Computed values

Within r²SCAN+rVV10, tetrakis(ethylmethylamido)hafnium adsorbed on amorphous HfO2 with no terminating surface groups (surface cell area 1.19 nm²) (remark: crowded by its periodic images; one patch of a glass that a learned potential made; the adsorbed molecule has a nearly broken bond) is found to have an adsorption energy of the intact molecule, negative when bound of -3.70 eV.